With r2SCAN, we obtain for CsLiLa2O4 (space group Cmcm, #63) a Cs-site Vzz of 9.23 ×10²¹ V/m², an electric field gradient asymmetry η at the cesium nucleus of 0.47, an absolute value of the nuclear quadrupole coupling constant of cesium of 0.765 MHz, a Cs NQR frequency ν_NQR (highest line) of 0.160 MHz, a Li-site Vzz of 0.196 ×10²¹ V/m² and an electric field gradient asymmetry η at the lithium nucleus of 0.30.

With r2SCAN, we obtain for RhPdBi (space group P4/nmm) a density of states at the Fermi energy including spin-orbit interaction of 0.28 per eV per atom.